Calculated properties

1. neutral Rh atom interacting with a neutral La atom in vacuum, lowest electronic state found, relative to the separate atoms: scalar-relativistic CCSD(T) (remark: not checked against measurements) V(r = 0.6 Å) 1913.8 eV, V(r = 0.7 Å) 1104.6 eV, V(r = 0.9 Å) 421.6 eV, V(r = 1 Å) 257.9 eV, V(r = 1.1 Å) 156.1 eV, V(r = 1.2 Å) 93.69 eV
2. neutral V atom interacting with a neutral In atom in vacuum, lowest electronic state found, relative to the separate atoms: scalar-relativistic ωB97M-V (remark: not checked against measurements) V(r = 1.2 Å) 68.19 eV, V(r = 1.3 Å) 45.51 eV, V(r = 1.4 Å) 30.54 eV, V(r = 1.5 Å) 20.57 eV, V(r = 1.6 Å) 13.90 eV, V(r = 1.8 Å) 5.884 eV
3. neutral Ni atom interacting with a neutral Tc atom in vacuum, lowest electronic state found, relative to the separate atoms: scalar-relativistic PBE0 (remark: not checked against measurements) V(r = 1.3 Å) 23.16 eV, V(r = 1.4 Å) 13.44 eV, V(r = 1.5 Å) 7.481 eV, V(r = 1.6 Å) 3.667 eV, V(r = 1.8 Å) -0.415 eV, V(r = 2 Å) -1.731 eV
4. neutral H atom interacting with a neutral Y atom in vacuum, lowest electronic state found, relative to the separate atoms: scalar-relativistic PBE0 (remark: not checked against measurements) V(r = 1.2 Å) 2.472 eV, V(r = 1.3 Å) 0.591 eV, V(r = 1.4 Å) -0.715 eV, V(r = 1.5 Å) -1.604 eV